First-principles data

Compound  Symmetry  Case  Theory  Remark  Substitution energy [eV]
Ca2PdPt3Zn4  C222  point defect Al_{Zn} (site 2 of 3), 1 in 12  HSE  -  -0.87
orthorhombic perovskite CaO3Ti  -  point defect Sc_{Ti}, 1 in 8  HSE  doubtful: it includes the strain energy of another functional's geometry  2.86
GeC  P3m1  B substituting for C (site 4 of 5), 1 in 15  MACE-MPA-0+D3(BJ) (machine-learned potential)  -  0.15
HgSe6Zn5  P1  point defect Al_{Zn} (site 1 of 5), 1 in 20  GGA-PBEsol  -  0.63
HgPo  P3_121  point defect Al_{Hg}, 1 in 12  r²SCAN  doubtful  0.08
HfSbTi  P4/nmm  point defect Bi_{Sb}, 1 in 8  GGA-PBEsol  -  1.15
MgRh2  Fd-3m  point defect Ca_{Mg}, 1 in 8  LAK  doubtful: it includes the strain energy of another functional's geometry  -0.63
AuCNi3  Pm-3m  point defect B_{C}, 1 in 7  PET-OMat-S (machine-learned potential)  -  -0.45
Ca3SiO  Imma  Cr substituting for Ca (11-fold site), 1 in 18  GGA-PBEsol  -  2.98
B2 AlPd  -  point defect Cd_{Pd}, 1 in 16  HSE  doubtful  2.57
Hf4RhPd3  Pm  Ni substituting for Pd (site 2 of 3), 1 in 12  r²SCAN  -  0.52
IrLiO6Pb2  R3  point defect In_{Pb} (site 2 of 2), 1 in 8  PET-OMAD-S (machine-learned potential)  -  -0.89
In9Rh2  P2_1/c  point defect Pt_{Rh}, 1 in 8  PET-OMat-S (machine-learned potential)  -  -0.07
B2Nb3  P4/mbm  point defect S_{B}, 1 in 12  r2SCAN+D3(BJ)  -  -0.05
CdI2-type S2Si  -  point defect Ir_{Si}, 1 in 9  PET-OMat-S+D3(BJ) (machine-learned potential)  -  0.69
C3Si4Sn3  P1  point defect Ge_{C} (site 3 of 3), 1 in 9  AM05  doubtful: it includes the strain energy of another functional's geometry  -0.20